DFT results

We ran DFT (r2SCAN) on an In substitutional on Ga (InGa) in GaAuLa6 [C2/m] (1 in every 4 substituted) and found that its mean distance from the doped site to its 8 nearest neighbours is 3.354 Å.
We ran DFT (PBEsol) on a Pb substitutional on Sn (PbSn) in SnIn4 [C2/m] (1 in every 6 substituted) and found that its mean distance from the doped site to its 8 nearest neighbours is 3.137 Å and its change in volume per atom is 0.674 %.
When a Fe substitutional on Cr (FeCr) in ZnCrZr2 [P4/mmm] (1 in every 8 substituted) is calculated with DFT (r2SCAN) (remark: doubtful: the cells may be in different spin or electronic states, so their differences needn't come from the stated change), the mean distance from the doped site to its 8 nearest neighbours is 2.830 Å.
We ran DFT (r2SCAN) on a Na substitutional on Ba (NaBa) (8-fold site) in Sn2Ba3O7 [P2/m] (1 in every 6 substituted) (remark: doubtful: the result may have an error that comes from the set-up or the analysis) and found that its mean distance from the doped site to its 8 nearest neighbours is 2.693 Å.
When a Ti substitutional on Sc (TiSc) (next to 4 Pt and 4 Rh) in PtRh2Sc3 [P4/mmm] (Ti doping level: 16.7%) is calculated with DFT (r2SCAN), the mean distance from the doped site to its 8 nearest neighbours is 2.749 Å and the change in volume per atom is -1.804 %.
When a Zn substitutional on Fe (ZnFe) (next to 4 Fe and 4 Sn) in SnFe3 [Fm-3m] (Zn doping level: 16.7%) is calculated with DFT (PBEsol), the mean distance from the doped site to its 8 nearest neighbours is 2.709 Å and the change in volume per atom is 4.567 %.
When Rh substituting for In in PdIn [Pm-3m] (25% Rh) is calculated with DFT (r2SCAN) (remark: doubtful: the result may have an error that comes from the set-up or the analysis), the mean distance from the doped site to its 8 nearest neighbours is 2.791 Å.
When Au substituting for In in MgAgCuIn [F-43m] (1 in 8) is calculated with DFT (r2SCAN), the mean distance from the doped site to its 8 nearest neighbours is 2.790 Å.
When a Cu substitutional on Ge (CuGe) in Fe13Ge3 [Pm-3m] (1 in every 6 substituted) is calculated with DFT (r2SCAN), the mean distance from the doped site to its 8 nearest neighbours is 2.487 Å and the change in volume per atom is -0.071 %.
When Ni substituting for In (site 1 of 2) in InSb-IV [Cmcm] (1 in 12) is calculated with DFT (PBEsol) (remark: doubtful: the cells may differ in a second way, such as a distortion that only some of them made, so their differences needn't come from the stated change), the mean distance from the doped site to its 8 nearest neighbours is 2.876 Å and the change in volume per atom is -1.601 %.